crystal, system, theory, result
aqueous [SbF5]²⁻ ion, "distorted square pyramid, spin multiplicity 1", B3LYP-D4/C-PCM with no outer waters, shortest bond length from Sb to F 2.015 Å; longest bond length from Sb to F 2.151 Å
[SbF4(OH)2]⁻(aq), S = 0 state in an octahedral environment, B3LYP-D4/C-PCM with no outer waters, shortest bond length from Sb to F 1.957 Å; longest bond length from Sb to F 1.965 Å; bond length from Sb to hydroxide 1.970 Å